## AuC12, free-standing 2D crystal
GGA-PBEsol results
density of electronic states g(E) within roughly 0.2 eV on either side of the Fermi level: 0.099 states/eV per atom

## Cl2MnS4Sc2 (I4/mmm)
r2SCAN+rVV10 results
density of electronic states g(E) within roughly 0.2 eV on either side of the Fermi level: 0.572 states/eV per atom
maximum atom-resolved spin moment: 3.653 μB

## titanium(III) oxychloride, free-standing 2D crystal
WC results
density of electronic states g(E) within roughly 0.2 eV on either side of the Fermi level: 0.493 states/eV per atom

## MnP-type PdSn, +2% biaxial strain parallel to (100), zero out-of-plane strain
GGA-PBEsol results
density of electronic states g(E) within roughly 0.2 eV on either side of the Fermi level: 0.254 states/eV per atom
mean in-plane stress σ∥ (positive = tensile): 4.250 GPa

## PdSi (F-43m), at 12 GPa
GGA-PBEsol results
density of electronic states g(E) within roughly 0.2 eV on either side of the Fermi level: 0.401 states/eV per atom
mean Fermi velocity ⟨vF⟩: 10.39 10⁵ m/s

## fluorite-type Al2Cu (Fm-3m), (111) biaxial strain, ε = +1%
GGA-PBE results
density of electronic states g(E) within roughly 0.2 eV on either side of the Fermi level: 0.289 states/eV per atom
mean Fermi velocity ⟨vF⟩: 11.24 10⁵ m/s
E(ε) − E(0): 1.955 meV atom⁻¹
mean in-plane stress σ∥ (positive = tensile): 1.942 GPa

## AsCd2Li2N (R3m), under an applied pressure of 15 GPa
SCAN results
density of electronic states g(E) within roughly 0.2 eV on either side of the Fermi level: 0.066 states/eV per atom

## Pt2Ru3 (I4/mmm), using the Pt2Ni3 cell parameters
GGA-PBE results
density of electronic states g(E) within roughly 0.2 eV on either side of the Fermi level: 1.042 states/eV per atom

## GeMn2Ni4Zn (C2/m), uniaxial [001] strain of -1.2%
LDA results
density of electronic states g(E) within roughly 0.2 eV on either side of the Fermi level: 0.453 states/eV per atom
spin polarisation of the electronic states near the Fermi level: 4.80 %
maximum atom-resolved spin moment: 3.426 μB

## Al3C3In (P-6m2)
LAK results
density of electronic states g(E) within roughly 0.2 eV on either side of the Fermi level: 0.170 states/eV per atom

## AgAlNi2 (F-43m), under an applied pressure of 12 GPa
LAK results
density of electronic states g(E) within roughly 0.2 eV on either side of the Fermi level: 0.549 states/eV per atom
mean Fermi velocity ⟨vF⟩: 5.905 10⁵ m/s

## SmS (Fm-3m), +1% uniaxial strain along [110]
WC results
density of electronic states g(E) within roughly 0.2 eV on either side of the Fermi level: 3.894 states/eV per atom
mean Fermi velocity ⟨vF⟩: 0.533 10⁵ m/s
spin polarisation of the electronic states near the Fermi level: 95.60 %
maximum atom-resolved spin moment: 5.631 μB

## In2NSb (P-4m2)
GGA-PBEsol results
remark: doubtful
density of electronic states g(E) within roughly 0.2 eV on either side of the Fermi level: 0.394 states/eV per atom
mean Fermi velocity ⟨vF⟩: 5.556 10⁵ m/s

## FeNi6Pd (P4/mmm), (001) biaxial strain, ε = +1.5%
GGA-PBEsol results
remark: doubtful
density of electronic states g(E) within roughly 0.2 eV on either side of the Fermi level: 1.165 states/eV per atom
spin polarisation of the electronic states near the Fermi level: -67.31 %
maximum atom-resolved spin moment: 2.788 μB
E(ε) − E(0): 3.537 meV atom⁻¹

## FePt (R-3m)
revTPSS results
density of electronic states g(E) within roughly 0.2 eV on either side of the Fermi level: 0.742 states/eV per atom
mean Fermi velocity ⟨vF⟩: 4.598 10⁵ m/s
spin polarisation of the electronic states near the Fermi level: -51.87 %
maximum atom-resolved spin moment: 2.870 μB
observed: FePt (chemically ordered): ordered moment 2.8 μB (for Fe, neutron diffraction)

## Li2InSb (P4/mmm), +2.4% biaxial strain in the (001) plane, other dimensions held
LDA results
remark: doubtful
density of electronic states g(E) within roughly 0.2 eV on either side of the Fermi level: 0.308 states/eV per atom
mean Fermi velocity ⟨vF⟩: 9.469 10⁵ m/s

## PtSe4Sn (P-3m1), (0001) biaxial strain, ε = +1.5%
rVV10 results
density of electronic states g(E) within roughly 0.2 eV on either side of the Fermi level: 0.218 states/eV per atom
E(ε) − E(0): 3.701 meV atom⁻¹
mean in-plane stress σ∥ (positive = tensile): 1.611 GPa

## AlCu2Pt (Cmmm)
vdW-DF-cx results
density of electronic states g(E) within roughly 0.2 eV on either side of the Fermi level: 0.373 states/eV per atom
mean Fermi velocity ⟨vF⟩: 6.646 10⁵ m/s

## C2TaZr (R-3m)
LAK results
density of electronic states g(E) within roughly 0.2 eV on either side of the Fermi level: 0.258 states/eV per atom
mean Fermi velocity ⟨vF⟩: 8.059 10⁵ m/s

## Co3Ge2RuSi2 (Cm)
optB86b-vdW results
density of electronic states g(E) within roughly 0.2 eV on either side of the Fermi level: 0.585 states/eV per atom

## Co3Ru (C2/m)
GGA-PBEsol results
density of electronic states g(E) within roughly 0.2 eV on either side of the Fermi level: 1.592 states/eV per atom
mean Fermi velocity ⟨vF⟩: 2.482 10⁵ m/s
spin polarisation of the electronic states near the Fermi level: -22.87 %
maximum atom-resolved spin moment: 1.604 μB

## LiRuZn2 (Fm-3m)
RPBE results
density of electronic states g(E) within roughly 0.2 eV on either side of the Fermi level: 0.436 states/eV per atom
mean Fermi velocity ⟨vF⟩: 5.329 10⁵ m/s

## AlCuNbRu (Pmmm)
LAK results
density of electronic states g(E) within roughly 0.2 eV on either side of the Fermi level: 0.401 states/eV per atom
mean Fermi velocity ⟨vF⟩: 5.871 10⁵ m/s

## C5Hf2WZr2 (R-3m), (0001) biaxial strain, ε = -1%
GGA-PBE results
density of electronic states g(E) within roughly 0.2 eV on either side of the Fermi level: 0.211 states/eV per atom